Within PBEsol on HSE06 geometries, the B$_{Al}$-B$_{Al}$ associate in 2H-aluminum nitride (charge +1, spin 1/2, about C1 symmetry, nucleus: N with 4 Al at 1.87 to 1.90 Å, 2.92 Å from the atom with the most spin) is found to have an a$_{iso}$(¹⁴N) of 1.25 MHz, a ¹⁴N dipolar HFCC A$_{dip}$ (A∥ = A$_{iso}$ + 2A_dip) of 1.96 MHz, an e²Qq/h (¹⁴N) of 0.12 MHz and a site spin magnetisation (Voronoi-cell integration) of 0.035 electrons.